DFT results

Compound	Symmetry	System	Method	ΔE$_f$ [eV per atom]
Sn$_4$SeS$_7$	-	two-dimensional (2D) nanosheet	DFT (LDA)	-0.4
SnCa$_4$Sr$_2$GeO$_2$	Cmmm	-	DFT-PBEsol	-1.6